TaB₂ (tantalum diboride) [P6/mmm, #191] was studied in PBEsol on rescaled r²SCAN geometries, where its E_f equals -0.7 eV atom⁻¹. In experiments on it, the formation enthalpy is -209.2 kJ/mol (hexagonal, 298 K). Within RPBE//rev-vdW-DF2, C14 zirconium dialuminide [P6₃/mmc, #194] is found to have an E_f of -0.5 eV atom⁻¹. Experiment gives it a formation enthalpy of -40.8 kcal/mol (298 K). Within RPBE//rev-vdW-DF2, rutile cobalt(II) fluoride (remark: not checked against measurements; open d shells are described poorly without a U) is found to have an E_f of -1.7 eV atom⁻¹. When it is measured, the formation enthalpy is -692 kJ/mol (single crystal, 298 K). CsCl-type nickel monoaluminide was studied in optB88-vdW//rev-vdW-DF2 in VASP, where its E_f equals -0.7 eV atom⁻¹. Experiment gives it a formation enthalpy of -120 kJ/mol (B2). Within PBEsol on rescaled r²SCAN geometries, IrSi (iridium monosilicide) [Pnma, #62] is found to have an E_f of -0.7 eV atom⁻¹. Experimentally, IrSi (Pnma) has a formation enthalpy of -133.89 kJ/mol. TaN (tantalum nitride) [P6̄2m, #189] was studied in DFT (r2SCAN), where its E_f equals -1.3 eV atom⁻¹. As measured, TaN (phase not stated) has a formation enthalpy of -243.3 kJ/mol (298 K). Within rev-vdW-DF2, W3O8 [Pbam] (remark: not checked against measurements) is found to have an E_f of -2.2 eV atom⁻¹. Experimentally, W3O8 (phase not stated) has a formation enthalpy of -2270 kJ/mol, or -2.14 eV/atom. VZn3 [Pm-3m] was studied in RPBE//rev-vdW-DF2 (remark: not checked against measurements), where its E_f equals 0.0 eV atom⁻¹. ZnBr₂ (zinc bromide) [I4₁/acd, #142] was studied in RPBE//rev-vdW-DF2 (remark: not checked against measurements), where its E_f (from solid Zn and Br₂ gas) equals -0.9 eV atom⁻¹. Within RPBE//rev-vdW-DF2, monoclinic Nb₆C₅ (remark: not checked against measurements) is found to have an E_f of -0.6 eV atom⁻¹. Within r²SCAN+rVV10//rev-vdW-DF2, Zr₃O [R3̄c, #167] (remark: not checked against measurements) is found to have an E_f of -1.6 eV atom⁻¹. Within optB88-vdW//rev-vdW-DF2, RhI3 [C2/m] (remark: not checked against measurements) is found to have an E_f (from solid Rh and I₂ gas) of -0.6 eV atom⁻¹. ZrI2 [Pmn21] was studied in r²SCAN+rVV10//rev-vdW-DF2 (remark: not checked against measurements), where its E_f (from solid Zr and I₂ gas) equals -1.3 eV atom⁻¹. Within RPBE//rev-vdW-DF2, L10 ZnPt (remark: not checked against measurements) is found to have an E_f of -0.6 eV atom⁻¹. Within optB88-vdW//rev-vdW-DF2, C15 Al₂Sc [Fd3̄m, #227] is found to have an E_f of -0.5 eV atom⁻¹. When it is measured, the formation enthalpy is -141.6 kJ/mol, or -0.4892 eV/atom (reaction calorimetry). oxyvanite (trivanadium pentoxide) was studied in RPBE//rev-vdW-DF2 (remark: not checked against measurements; open d shells are described poorly without a U), where its E_f equals -2.2 eV atom⁻¹. In the lab, V3O5 (P2/c) shows a formation enthalpy of -1933 kJ/mol (298 K). Within rev-vdW-DF2, PdP2 [C2/c] (remark: not checked against measurements; counts from a falsely ferromagnetic state of an element) is found to have an E_f (from solid Pd and black phosphorus) of -0.5 eV atom⁻¹. β-divanadium hydride [C2/m, #12] was studied in r²SCAN+rVV10//rev-vdW-DF2 (remark: not checked against measurements), where its E_f equals -0.2 eV atom⁻¹. Within rev-vdW-DF2, Ti5O9 [P-1] (remark: not checked against measurements; open d shells are described poorly without a U) is found to have an E_f of -3.2 eV atom⁻¹. In experiments on Ti5O9 (P-1), the formation enthalpy is -4319.5 kJ/mol (298 K). Within r²SCAN+rVV10//rev-vdW-DF2, Hf₂Si (dihafnium silicide) [I4/mcm, #140] is found to have an E_f of -0.8 eV atom⁻¹. Measurements on it find a formation enthalpy of -190 kJ/mol (298 K). Within RPBE//rev-vdW-DF2, 3R-zirconium dichloride [R3m, #160] (remark: not checked against measurements) is found to have an E_f of -1.6 eV atom⁻¹. Measurements on ZrCl2 (phase not stated) find a formation enthalpy of -502 kJ/mol (298.15 K). Within optB88-vdW//rev-vdW-DF2, MoBr₃ (molybdenum tribromide) [P6₃/mcm, #193] (remark: not checked against measurements; has imaginary modes; open d shells are described poorly without a U) is found to have an E_f (from solid Mo and Br₂ gas) of -0.9 eV atom⁻¹. Within optB88-vdW//rev-vdW-DF2, V2B3 [Cmcm] (remark: not checked against measurements) is found to have an E_f of -0.8 eV atom⁻¹. Measurements on it find a formation enthalpy of -345.18 kJ/mol (298 K). WC (tungsten carbide) [P6̄m2, #187] was studied in r²SCAN+rVV10 on rescaled r²SCAN geometries, where its E_f equals -0.2 eV atom⁻¹. As measured, it has a formation enthalpy of -41 kJ/mol (hexagonal).